Computed values

Compound, Case, Functional, Remark, Quadrupole coupling C_Q of ¹⁷O [MHz], Field-gradient asymmetry η
a-InGaZnO4 at a low density of 5.53 g/cm³, "O atom (bonded to 1 In and 2 Ga; 2.92 Å from the defect) at interstitial H (charge -1; as H on metal; nearest metals In at 1.8 Å, In at 2.3 Å, Ga at 3.2 Å, Zn at 3.5 Å and Ga at 3.5 Å)", r2SCAN, such values missed their lab check; a learned potential made the glass; usually not the lowest form at this charge, 5.72, 0.37